DFT results

- barium magnesium antimonide BaMg2Sb2 [#164]: GGA-PBE calculated density 4.34 g/cm3, energy relative to competing phases -117 meV atom⁻¹, cohesive energy (E_coh) 2.84 eV/atom [measured: density = 4.47 g/cm³ (Al2CaSi2 type, X-ray density)]
- ClNO4W2 [#6]: r2SCAN+D4 calculated density 6.38 g/cm3, energy relative to competing phases 115 meV atom⁻¹
- barium cobalt nitride BaCoN [#63]: r²SCAN mean atomic volume 21 A^3/atom
- potassium lanthanum hafnium sulfide KLaHf2S6 [#12]: r²SCAN mean atomic volume 30 A^3/atom
- gadolinium ruthenium boride GdRuB2 [#62]: r²SCAN calculated density 9.20 g/cm3, cohesive energy (E_coh) 6.26 eV/atom, DOS(E_F) 0.57 per eV per atom
- C2CaN2Ni [#157]: the learned potential PET-OMATPES, at its own relaxed structure and not DFT's mean atomic volume of the MLFF-optimized structure 15.46 A^3/atom, ML-potential energy of formation for structures optimised with the same potential -0.326 eV/atom, ML-potential decomposition energy (negative if stable, all structures relaxed with the same potential) 345 meV atom⁻¹
- titanium technetium oxide Ti2TcO6 [#136]: r2SCAN+U calculated density 5.00 g/cm3, energy relative to competing phases 12 meV atom⁻¹
- Cl6Fe3O [#2]: r2SCAN+U+rVV10 net magnetic moment μ 0.0 μB/atom